Formula; Symmetry; System; Theory; Remark; Result
reaction MoO2Br2(g) + 9/2 N2H4(g) → MoN(s) + Br2(g) + 7 H2(g) + 4 N2(g) + 2 H2O(g); -; -; r2SCAN+rVV10//rev-vdW-DF2; this method missed its lab check, putting depositions too far uphill; "reaction energy from total electronic energies 0.06 eV; ΔG_rxn (200 °C, each gas at 1 bar) -6.75 eV; ΔG_rxn (300 °C, each gas at 1 bar) -7.78 eV; ΔG_rxn (400 °C, each gas at 1 bar) -8.85 eV"
gaseous Bi2Br6 in the saturated vapor over solid BiBr3; -; layered structure, space group C2/m, 2 formula units per primitive cell; PBE0-D4//rev-vdW-DF2; "the same calculation in rev-vdW-DF2 missed its lab check on differences between like compounds; melting and decomposition are ignored"; vapour-phase mole fraction at the temperature where the vapour pressure reaches 1 Torr 2.1e-05
3C-SiC (F-43m) with Be on 6.25% of the Si sites (3.0×10²¹ cm⁻³); -; periodic array of neutral dopants, at the undoped r2SCAN lattice, site symmetry -43m, no spin-orbit coupling; TASK on r2SCAN geometries; "not checked against measurements; another form is close in energy, and other methods may prefer it; the band is ill-defined at some k-points; the Fermi level is uncertain"; "hole Fermi energy measured down from the top of the valence band 0.443 eV; conduction band edge energy measured from the Fermi level 2.409 eV"
amorphous In-Ga-Zn-O (In:Ga:Zn = 3:2:1); -; "O atom (bonded to 3 In and 1 Ga; to 3 In without the defect; 2.24 Å from the defect) at an O vacancy holding two H (charge +2; as one H on metal and a hydroxyl; the missing O was bonded to 1 In, 1 Ga and 1 Zn; nearest metals Zn at 1.9 Å, Ga at 1.9 Å, In at 2.3 Å, Ga at 3.3 Å and In at 3.7 Å)"; r2SCAN; "not checked against measurements; a learned potential made the glass; without the cell's charged background, about 0.2 eV higher per unit of positive charge; with the core hole its sign may differ"; "initial-state O 1s core-level shift (CLS) from the mean O binding energy in the defect-free film 0.90 eV; O 1s binding energy shift in the initial-state approximation, relative to the same atom without the defect 1.24 eV"
amorphous In-Ga-Zn oxide (In:Ga:Zn = 1:2:1); -; "Zn atom (bonded to 4 O; 3.81 Å from the defect) at interstitial H (charge -1; as H on metal; nearest metals Zn at 1.7 Å, Ga at 1.9 Å, Zn at 2.4 Å, Ga at 2.5 Å and In at 3.4 Å)"; HSE06 on r2SCAN geometries; "such values missed their lab check; a learned potential made the glass; usually not the lowest form at this charge"; ⁶⁷Zn quadrupolar coupling constant C_Q 34.6 MHz
hexagonal tantalum disilicide; P6_222; free-standing 0.78 nm thick (10-10) film, 11 atomic layers, both faces Si-terminated and cut 0.66 Å above the next Si layer; RPBE on rescaled r2SCAN geometries; -; g(E_F), electronic density of states per atom at the Fermi level 0.437 states/(eV atom)
6-atom rhenium nucleus on the surface of monolayer WS2; -; unreacted with the surface; rev-vdW-DF2; the same calculation in r2SCAN+rVV10 missed its lab check; energy of the non-flat (heaped or upright) geometry referenced to the flat-lying geometry -2.62 eV
the aqueous cleavage of the Si-Sb bond of Si(OH)3-SbH2 (a cluster model of antimony-doped silicon) by F⁻; -; 3 further explicit waters, etchant at 1 mol/L, associative path; ωB97M-V/SMD//B3LYP-D4; this method missed its lab check; "ΔG of the reactant complex vs. separated reactants (25 °C) 18.2 kJ/mol; free energy of the Si–F bond-forming transition state TS1 relative to the isolated reactants at 25 °C 36.8 kJ/mol; Gibbs free energy of the first intermediate (adduct) relative to the separated reactants at 25 °C 14.8 kJ/mol; free energy of intermediate 2, with the bond cleaved and a new group on the centre, relative to the isolated reactants at 25 °C -20.6 kJ/mol; TS3 free energy referenced to the free reactants (H transfer, 25 °C) 9.5 kJ/mol; ΔG_PC relative to isolated reactants (T = 25 °C) -60.1 kJ/mol"